Simulation summary

Na2Ni(SO4)2·4H2O (P21/c)
functional: r2SCAN+U
μ_Ni: 1.74 Bohr magnetons

KHg2ZnF8 (P-1)
functional: r2SCAN meta-GGA
volume per atom: 15.3 Å³ per atom

WMo (P4/nmm)
functional: r2SCAN meta-GGA
Fermi-level density of states: 0.47 per eV per atom

SrCaNBr (R3m)
functional: r2SCAN meta-GGA
volume per atom: 22.4 Å³ per atom

K3H2Br3 (C2/m)
functional: r2SCAN+rVV10
electron density-of-states effective mass: 0.76 m_e
effective conduction band density of states (300 K): 1.7e+19 cm^-3
ΔE to next CB: 0.68 eV
mh*: 3.3 m_e
valence band DOS mass: 3.8 m_e
valence-band effective DOS at 300 K: 1.9e+20 cm^-3

NiPtIrO6 (P-31c)
functional: r2SCAN+U
stiffness coefficient c11: 303 GPa
stiffness coefficient c12: 134 GPa
stiffness coefficient c13: 106 GPa
stiffness coefficient c33: 168 GPa
stiffness coefficient c44: 76.6 GPa
stiffness coefficient c15: -27.4 GPa

RbHf2(PO4)3 (R-3c)
functional: r2SCAN meta-GGA
binding energy per atom relative to free atoms (SOC included): 6.17 eV per atom

Sc3RhPdGa3Ge (P-6)
functional: r2SCAN meta-GGA
bare Drude plasma energy: 3.33 eV
smallest principal Drude plasma energy ħω_p: 2.61 eV
ħω of the lowest plasmon: 14.86 eV
opaque-surface solar absorptance α_sol: 46 %
T_lum (film thickness 10 nm): 24 %
spectral width of the indefinite-permittivity range: 0.00 eV

Y5Bi3S (P6_3/mcm)
functional: r2SCAN+rVV10
Fermi-level density of states: 0.55 per eV per atom

LaMgGa (P-62m)
functional: r2SCAN meta-GGA
remark: metallic, and in good metals electrons carry most of the heat
bulk/shear modulus ratio: 1.43
longitudinal sound velocity: 4.51 km/s
transverse speed of sound: 2.72 km/s
vm: 3.01 km/s
TD: 304 K
minimum lattice thermal conductivity: 0.64 W/(m·K)

YPdAgIn (F-43m)
functional: r2SCAN meta-GGA
Y 4d electron count per atom (filled states): 2.1
Y 4d-band center vs. EF (occupied states): -2.51 eV
Pd 4d electron count per atom (filled states): 9.3
Pd 4d-band center vs. EF (occupied states): -2.97 eV
Ag 4d electron count per atom (filled states): 9.7
Ag 4d-band center vs. EF (occupied states): -5.38 eV

CuCo5S8 (F-43m)
functional: r2SCAN meta-GGA
μ_Cu: -0.06 Bohr magnetons

LiAcVN3 (Cmcm)
functional: r2SCAN shifted to the HSE06 gap
static refractive index n(0): 3.00
optical dielectric constant: 8.97
refractive index at 589 nm: 3.38
double refraction at long wavelengths: 0.427
589 nm birefringence: 0.570
threshold energy for direct absorption of 1 per micrometer: 1.76 eV

YSc5Rh4 (P4/mmm)
functional: r2SCAN meta-GGA
optical dielectric constant (real part, 633 nm): -4.0
ε″(633 nm): 12

ScHf2Ni4Si4 (Immm)
functional: r2SCAN meta-GGA
optical dielectric constant (real part, 633 nm): 5.4
ε″(633 nm): 20

Pd6CuAl5 (Immm)
functional: r2SCAN meta-GGA
CIE 1976 lightness: 81
a* coordinate in CIELAB color space: 4
b*: 29
CIELAB chroma C*: 29